Ta3TiC3Si (Cm), neutral missing C atom (VC) (next to 3 Ta and 2 Ti), calculated in a cell of 24 atoms / GGA-PBEsol / density of states within about 0.4 eV of the Fermi energy: 0.384 states/eV per atom
MnCo4Ni4 (I4/mmm), (100) facet, 3.7 Å thick film / GGA-PBEsol / vacuum work function: 4.61 eV
Mn2VS4 (C2/m), (001) facet, 15.6 Å thick film / r²SCAN (remark: doubtful) / surface formation energy: 1.19 J/m^2
HfTiNiSi3 (Pm) / LDA / density of states within about 0.4 eV of the Fermi energy: 0.676 states/eV per atom
Na2TaVSe4 (P-6m2) / GGA-PBEsol / volume: 19.2 Å3/atom
Sr2NiTaO6 (I4/m), neutral Ta-on-Sr antisite, 40-atom cell, from the pure elements / HSE (remark: doubtful: it includes the strain energy of another functional's geometry) / defect formation energy: -1.28 eV
K2NiF4-type Ca2SiO4 / vdW-DF3-opt1 / calculated widest gap in the density of states around E_F: 4.318 eV / calculated energy separation between the highest filled and lowest empty states: 4.318 eV
ordered Ta0.5Nb0.5Mo (P4/mmm), (110) facet, 6.8 Å thick film / r²SCAN+SOC / vacuum work function: 4.67 eV
TiFeSi (P-62m), neutral antisite Si on the Ti sublattice (SiTi), vs. pure elements, 27 atoms/cell / r²SCAN (remark: doubtful) / defect formation energy: 2.52 eV
rhombohedral Al4C3, substitutional Li on the Al site (LiAl) (site 2 of 2), substituted fraction x = 1/16 / r²SCAN / lattice constant a: 3.345 Å / c-axis length: 24.85 Å / ⟨d_NN⟩ (dopant site, 4-fold coordination): 2.223 Å / relative change in mean atomic volume: 0.340 %
rhombohedral BiFeO3 (R3c) / PBEsol+DMFT / maximum PM-phase persistent d-shell moment: 4.686 μB / max. d-shell μ_inst: 4.715 μB
Ca2In4O7N (Cm), two dopants in close proximity / GGA-PBEsol / shortest N···N pair distance d_min: 1.535 Å